Simulation summary

[rev-vdW-DF2] Ni(CH3C(O)CHC(CH2)O)(acac) adsorbed on Si-terminated NiSi2(111), acac: acetylacetonate (remark: some starts fell apart, so it may be short-lived): length of the longest Ni-C bond within the adsorbed species = 2.14 Å